Calculated properties

compound; symmetry; case; functional; remark; result
zeta′-Au5Sn; -; manganese at the gold position (Mn(Au)) (next to 9 Au and 3 Sn), on 1 of 20 sublattice sites; PBEsol+SOC; doubtful; "density of states within about 0.4 eV of the Fermi level 0.317 states/eV per atom; net spin moment of the cell 4.652 μB"
Ag3Ga2Al6; R-3m; -; PBEsol; doubtful; density of states within about 0.4 eV of the Fermi level 0.332 states/eV per atom
Hf3Si2; P4/mbm; niobium at the hafnium position (Nb(Hf)) (6-fold site), 4.17% Nb substitution; r²SCAN; -; density of states within about 0.4 eV of the Fermi level 0.604 states/eV per atom
Mg3RhPt2In3; P31m; neutral antisite indium on the platinum sublattice (In(Pt)), supercell size: 54 atoms; HSE06; -; density of states within about 0.4 eV of the Fermi level 0.327 states/eV per atom
ZrTiN2; P4mm; -; LDA; -; density of states within about 0.4 eV of the Fermi level 0.402 states/eV per atom
Sr2Au3Ga6; P31m; neutral gold self-interstitial (Au(i)), supercell size: 33 atoms; r²SCAN; -; density of states within about 0.4 eV of the Fermi level 0.380 states/eV per atom
Au4InBi; Cmcm; lead at the indium position (Pb(In)), 12.5% Pb substitution; HSE06; doubtful; density of states within about 0.4 eV of the Fermi level 0.278 states/eV per atom
Ag3In5; Pmm2; neutral In vacancy (site 3 of 5), 32-atom cell; r²SCAN; -; density of states within about 0.4 eV of the Fermi level 0.365 states/eV per atom
A15 Ta3Sn; -; molybdenum at the tin position (Mo(Sn)), on 1 of 8 sublattice sites; HSE06; -; density of states within about 0.4 eV of the Fermi level 0.725 states/eV per atom
NbNiSi; P4/nmm; -; HSE06; -; density of states within about 0.4 eV of the Fermi level 0.554 states/eV per atom
hexagonal Laves phase Be2W; -; neutral beryllium monovacancy (V(Be)) (site 2 of 2), supercell size: 36 atoms; r²SCAN; -; density of states within about 0.4 eV of the Fermi level 0.253 states/eV per atom
InGa3AsSb3; Cm; -; HSE06; -; density of states within about 0.4 eV of the Fermi level 0.352 states/eV per atom
L12 TaRh3; Pm-3m; Pt substituting for Ta, 1 in 8; v2-sregTM; -; density of states within about 0.4 eV of the Fermi level 0.778 states/eV per atom
HfTaS2Se2; Cm; bismuth at the selenium position (Bi(Se)) (next to 3 Ta), on 1 of 12 sublattice sites; optPBE-vdW; -; density of states within about 0.4 eV of the Fermi level 0.361 states/eV per atom
Co5NiAl6; P2/m; -; optB86b-vdW; -; density of states within about 0.4 eV of the Fermi level 0.544 states/eV per atom
InAlPSb; P3m1; -; r²SCAN; -; density of states within about 0.4 eV of the Fermi level 0.058 states/eV per atom
W2TiMoTe8; Pmm2; neutral tungsten monovacancy (V(W)) (site 1 of 2), supercell size: 24 atoms; HSEsol; -; density of states within about 0.4 eV of the Fermi level 0.436 states/eV per atom
Zr3CN2; P-6m2; neutral carbon self-interstitial (C(i)), supercell size: 36 atoms; r2SCAN+SOC; -; density of states within about 0.4 eV of the Fermi level 0.262 states/eV per atom
CrNi5; P-62m; aluminum at the nickel position (Al(Ni)) (next to 3 Cr and 9 Ni), on 1 of 30 sublattice sites; r²SCAN; -; "density of states within about 0.4 eV of the Fermi level 1.179 states/eV per atom; spin polarisation near the Fermi level -15.83 %; net spin moment of the cell 32.18 μB; largest spin moment on one atom 2.561 μB"
CdSn2Se3; I4/mmm; -; LDA; -; density of states within about 0.4 eV of the Fermi level 0.134 states/eV per atom
Ni3AuC; Pm-3m; boron at the carbon position (B(C)), on 1 of 7 sublattice sites; r²SCAN; -; "density of states within about 0.4 eV of the Fermi level 0.809 states/eV per atom; spin polarisation near the Fermi level -11.39 %; net spin moment of the cell 5.094 μB; largest spin moment on one atom 0.237 μB"
Cr3Si; Pm-3n; -; LDA; -; density of states within about 0.4 eV of the Fermi level 0.681 states/eV per atom
Mo12RhPb3; Fm-3; -; PBEsol; -; "density of states within about 0.4 eV of the Fermi level 0.759 states/eV per atom; energy of mixing from Mo3Rh and Mo3Pb in the Pm-3n structure 0.070 meV/atom"
WMo2ReSe8; Pm; -; TM; -; density of states within about 0.4 eV of the Fermi level 0.473 states/eV per atom